formula	space group	case	theory	remark	result
ordered Mg0.25Zn0.75S0.75Te0.25	P3m1, No. 156	-1.5% [11-20] uniaxial strain	PBE+D3(BJ)	-	strain energy Es 1.124 meV per atom; uniaxial stress (tension positive) -1.056 GPa
Cr3N7Zr4	C2/m, No. 12	-1% [100] uniaxial strain	MACE-MPA-0 (machine-learned potential)	-	strain energy Es 1.069 meV per atom; uniaxial stress (tension positive) -3.209 GPa
CoFe	Imma, No. 74	under biaxial strain of +1.6% in the (001) plane, other dimensions fixed	EAM (force field)	-	strain energy Es 7.648 meV per atom; avg. in-plane stress (+ = tension) 6.475 GPa
AlN6Sc5	C2/m, No. 12	(001) biaxial strain, ε = -0.8%	PET-OMAD-S (machine-learned potential)	-	strain energy Es 2.019 meV per atom; avg. in-plane stress (+ = tension) -3.811 GPa
NaNbO3 (sodium niobium oxide)	Amm2, No. 38	-3% [010] uniaxial strain	GGA-PBE	-	strain energy Es 6.916 meV per atom; uniaxial stress (tension positive) -5.754 GPa
C3PbSi2	P63mc, No. 186	(11-20) biaxial strain, ε = +3%	GGA-PBEsol	-	strain energy Es 27.05 meV per atom; avg. in-plane stress (+ = tension) 10.96 GPa
Al2N3Sc	P3m1, No. 156	+4.5% [1-100] uniaxial strain	r²SCAN	-	strain energy Es 17.28 meV per atom; uniaxial stress (tension positive) 10.47 GPa
Co3Ir4Ru	P2, No. 3	[001]–[010] shear strain: +4.5%	PET-OMat-S (machine-learned potential)	-	strain energy Es 14.09 meV per atom; shear stress σs 7.582 GPa
ordered InP0.625As0.375	Pm, No. 6	+2.4% uniaxial deformation along [100], cell otherwise fixed	PET-OMAD-S (machine-learned potential)	-	strain energy Es 5.339 meV per atom; uniaxial stress (tension positive) 2.630 GPa
FeCrO4 (iron(II) chromate)	-	2D slab, -1.5% in-plane uniaxial strain perpendicular to the shortest lattice vector	PET-OMat-S (machine-learned potential)	-	strain energy Es 1.410 meV per atom; 2D uniaxial stress σ (positive in tension) -1.181 N/m
ilmenite-type calcium tin oxide	-	+0.5% [0001] uniaxial strain	rev-vdW-DF2	-	strain energy Es 0.143 meV per atom; uniaxial stress (tension positive) 0.675 GPa
ordered W0.25Mo0.75S2	Pmm2, No. 25	(010) biaxial strain, ε = -1.2%	PET-OMat-S+D3(BJ) (machine-learned potential)	-	strain energy Es 4.076 meV per atom; avg. in-plane stress (+ = tension) -3.209 GPa
Co7Mo3Nb2W	R3m, No. 160	(11-20) biaxial strain, ε = -0.75%	MACE-MPA-0 (machine-learned potential)	-	strain energy Es 1.770 meV per atom; avg. in-plane stress (+ = tension) -2.938 GPa
CrOBr	-	sheet, +1.5% biaxial strain in its plane	PET-OMat-S (machine-learned potential)	-	strain energy Es 4.801 meV per atom; average in-plane stress (tensile positive) 2.259 N/m
ordered Ba0.5Sr0.5HfO3	P4/mmm, No. 123	(001) biaxial strain, ε = -0.8%	GGA-PBE	-	strain energy Es 2.377 meV per atom; avg. in-plane stress (+ = tension) -3.090 GPa
tetradymite-type Sb2SeTe2	-	(0001) biaxial strain, ε = +0.8%	PBE+D3(BJ)	-	strain energy Es 0.918 meV per atom; avg. in-plane stress (+ = tension) 0.648 GPa
NbO8Ti3	P2/m, No. 10	(010) biaxial strain, ε = -1%	r²SCAN	-	strain energy Es 2.911 meV per atom; avg. in-plane stress (+ = tension) -3.984 GPa
ordered GaSb0.25As0.75	P-43m, No. 215	+3% uniaxial deformation along [110], cell otherwise fixed	GGA-PBEsol	-	strain energy Es 7.300 meV per atom; uniaxial stress (tension positive) 3.334 GPa
8H-zinc sulphide	-	-1% [0001] uniaxial strain	Stillinger-Weber (force field)	-	strain energy Es 0.412 meV per atom; uniaxial stress (tension positive) -0.736 GPa
pyrophanite (MnTiO3)	R-3	-3% biaxial strain in the (0001) plane	GGA-PBEsol	doubtful	strain energy Es 21.06 meV per atom
ordered Hf0.5Zr0.5N	Pmmn, No. 59	(001) biaxial strain, ε = +2%	SevenNet-0 (machine-learned potential)	-	strain energy Es 12.53 meV per atom; avg. in-plane stress (+ = tension) 8.224 GPa
ordered Sn0.5Ge0.5S0.25Te0.75	Cm, No. 8	(010) biaxial strain, ε = -1%	PET-MAD-S 1.6 (machine-learned potential)	-	strain energy Es 1.108 meV per atom; avg. in-plane stress (+ = tension) -0.633 GPa
Bi2Te3 (bismuth(III) telluride)	R-3m, No. 166	(0001) biaxial strain, ε = -1.5%	DFT-LDA	-	strain energy Es 3.305 meV per atom; avg. in-plane stress (+ = tension) -1.093 GPa
hcp lutetium	-	(0001) biaxial strain, ε = +1%	PET-OMAD-S (machine-learned potential)	-	strain energy Es 1.816 meV per atom; avg. in-plane stress (+ = tension) 1.058 GPa
Ba2O6SnTi	P4/mmm, No. 123	under biaxial strain of -2.4% in the (100) plane, other dimensions fixed	HSE	doubtful: it includes the strain energy of another functional's geometry	strain energy Es -4.044 meV per atom
As2Ga3Sb	P3m1, No. 156	(0001) biaxial strain, ε = +1%	PET-MAD-S 1.6 (machine-learned potential)	-	strain energy Es 2.041 meV per atom; avg. in-plane stress (+ = tension) 1.285 GPa
Sb2Sn3	Pn-3m, No. 224	(001) biaxial strain, ε = -1%	GGA-PBEsol	-	strain energy Es 0.136 meV per atom; avg. in-plane stress (+ = tension) -0.136 GPa
ordered Cd0.25Hg0.25Zn0.5S	P3m1, No. 156	(0001) biaxial strain, ε = -2%	PET-MAD-S 1.6 (machine-learned potential)	-	strain energy Es 6.017 meV per atom; avg. in-plane stress (+ = tension) -2.193 GPa
cubic tungsten(VI) oxide	-	(110) biaxial strain, ε = +1.5%	r²SCAN	-	strain energy Es 8.073 meV per atom; avg. in-plane stress (+ = tension) 6.631 GPa
Bi2Os2O7	Fd-3m	+0.75% biaxial strain in the (001) plane	GGA-PBEsol	-	strain energy Es 1.182 meV per atom; avg. in-plane stress (+ = tension) 2.281 GPa
Hg2Te3Zn	Imm2, No. 44	(010) biaxial strain, ε = +0.75%	Stillinger-Weber (force field)	-	strain energy Es 0.781 meV per atom; avg. in-plane stress (+ = tension) 0.523 GPa
ZnSO4 (zinc sulphate)	Pnma, No. 62	+0.8% [010] uniaxial strain	PET-OMAD-S+D3(BJ) (machine-learned potential)	-	strain energy Es 0.214 meV per atom; uniaxial stress (tension positive) 0.730 GPa